Simulation summary

transition-state theory on ωB97M-V//r²SCAN+rVV10 predicts that MoO2Cl2 adsorbed on amorphous TiO2 surface with an OH density of 4.1 nm⁻² (1.46 nm² surface unit cell, gas-phase pressure of 10 Pa) (remark: not checked against measurements; one patch of a glass that a learned potential made) has a log10 θ_mol,eq (fractional, non-reactive) at 250 °C of -2.8.
r²SCAN+rVV10 gives the reaction HfCp(OMe)3 → C8H13HfO3* + H* (by C-H scission; HfCp(OMe)3 = (cyclopentadienyl)trimethoxohafnium) at a full inhibitor layer of (dimethylamino)trimethylsilane (bound by SiMe3(NMe2) → SiC5H14N* + ½ H2; 1.9 per nm²) on Ru(0001) (clean surface) (slab cell with a surface area of 1.57 nm²) (remark: the inhibitors move aside, over an unknown barrier) a transition-state Bader charge of the reacting Ru atom of 0.02 e, a transition-state Bader charge of the reacting C atom of 0.47 e and a transition-state Bader charge of the reacting H atom of -0.02 e.
PBEsol + Kubo-Greenwood predicts that randomly placed Ni atoms on Al sites in NiAl (Pm-3m) (11.8 per 100 lattice sites, or 24% of the Al sites, atoms at rest, averaged over directions) (remark: not checked against measurements; a cell changed shape, which a film might not allow) has a residual electrical resistivity of 34.9 μΩ cm and a residual electrical resistivity normalized by defect concentration of 3.0 μΩ cm per % of sites.
DFT (PBEsol) gives diffusion of the Al self-interstitial along the Σ5 (310)[001] symmetric tilt grain boundary in CsCl-type RhAl (remark: not checked against measurements) an energy barrier to migration along [001] of 1.29 eV.
r2SCAN meta-GGA gives a Zn_Sc center in L12 scandium trialuminide (remark: not checked against measurements) a relaxation volume of -1.1 Å³, a rate of change of formation energy with (001) in-plane biaxial tensile strain of 11 meV/% and a strain derivative of the defect formation energy under uniaxial tension along [100] of 4 meV/%.
HSE06 hybrid DFT gives V_O with 2 added H near the a-Al2O3/a-InGa3Zn2O8 interface (depth in a-Al2O3 = 0.7 Å, relative to interface 1) (remark: one site in one model; one charge is only metastable; the passivant doesn't stay bonded at the defect; includes a wider rearrangement of the stack; an unsure charge correction; this method missed its lab check) a thermodynamic transition level ε(+4/+2) relative to the valence band maximum of amorphous InGa3Zn2O8 of 3.43 eV and a thermodynamic transition level ε(+4/0) relative to the valence band maximum of amorphous InGa3Zn2O8 of 3.35 eV.
optB88-vdW//rev-vdW-DF2 predicts that CH3CHCHC(CH3)O(ads) → CH3CCHC(CH3)O(ads) + H(ads) on the Mo(110) surface (remark: not checked against measurements) has a reaction energy for separately adsorbed reactants and products of -0.72 eV.
r²SCAN ΔSCF on r²SCAN+rVV10 geometries predicts that a C atom (bonded to 3 H and C; one of 3 alike) of intact adsorbed GaEt3 on bare TiN(100) (coverage 0.86 per nm²) (remark: its lab check passed, but had no case like this; the hole is probably overscreened in this small cell) has a C 1s binding energy (referenced to the Fermi level, calibrated to one measured line) of 285.77 eV.
r²SCAN on r²SCAN+rVV10 geometries predicts that a surface N atom (bonded to 2 H and Si, and to Mg of the adsorbate; level with the adsorbate-free surface's top heavy atom; one of 2 alike) beside the adsorbed product of the step N-H* + MgCp2 → N-Mg(C5H5)* + CpH on β-Si3N4(0001) (6.0 NH2/nm², 6.0 NH/nm²) (at a coverage of 0.67/nm²) (remark: the product may have lower forms) has an atoms-in-molecules (AIM) charge on N in the ground state of -1.67 e, a Bader charge of N with the core hole (hole charge included) of -1.46 e and a max–min spread in initial-state N 1s chemical shifts among like atoms of 0.16 eV.
a collision-limit estimate on r²SCAN-D4//PBE0-D3(BJ) predicts that the gas-phase reaction CdEt → Cd + Et (remark: not checked against measurements) has an upper bound on log10(k∞/s⁻¹) at 200 °C of 12.6.
r²SCAN+rVV10 predicts that tantalum cluster (n = 5) on a bare monoclinic-phase HfO2(-111) substrate (lowest-energy isomer identified, without surface reaction) (remark: this method missed its lab check) has a formation energy per atom relative to the bulk metal of 2.31 eV and a mean adsorption energy per atom relative to free atoms (positive = exothermic) of 5.99 eV.
PBEsol on rescaled r²SCAN geometries gives an unsupported (100) film with a thickness of 0.72 nm, made of copper (Cu) (Fm-3m) (4 atomic layers thick, top surface covered by an ordered chlorine overlayer at 7.8 atoms nm⁻², T = 300 K, current ∥ [001]) (remark: not checked against measurements) a ballistic Landauer conductance per unit width at μ − EF = -0.2 eV of 6.87 G₀/nm, a ballistic Landauer conductance per unit width at μ − EF = -0.1 eV of 7.14 G₀/nm, a ballistic Landauer conductance per unit width at μ − EF = +0.1 eV of 5.88 G₀/nm and a ballistic Landauer conductance per unit width at μ − EF = +0.2 eV of 5.32 G₀/nm.
DFT (PBEsol) gives C diffusion along the Rh(111)/Ti-terminated TiN(111) coincidence interface (lattices matched 16:13 by surface cells, in-plane rotation 13.9°, TiN lattice strained to fit by -0.4% and -0.4%) (remark: the same calculation in r2SCAN missed its lab check; an idealized interface) an energy of C in the interstitial position above its ground-state configuration there of 0.00 eV.
r²SCAN-D4//ωB97X-D3(BJ) gives the gas-phase CrO2Cl2 + Al(CH3)3 ligand-exchange product complex before dissociation into CrO2(CH3)Cl and Al(CH3)2Cl (spin singlet) (remark: not checked against measurements) a relative enthalpy at 298 K (vs. separated reactants) of -151.9 kJ/mol.
HSE06 on r²SCAN+rVV10 geometries predicts that wurtzite-type Al0.75Sc0.25N with gallium substituted on 16.7% of the cation sites ((0001) film, biaxial strain ε = 0%, one Al28Sc12Ga8N48 quasirandom cell, lowest-lying unconstrained +P to −P path found, 48 f.u.) (remark: not checked against measurements) has a transition-state energy for polarization switching, relative to the initial polar state of 75.8 meV per formula unit.
ωB97M-V//ωB97X-D3(BJ) predicts that the gas-phase dissociative electron attachment e⁻ + CuBr2 → CuBr + Br⁻ (remark: not checked against measurements; the double hybrid and the other functionals disagree) has a thermochemical threshold Eth(0 K) of -1.26 eV.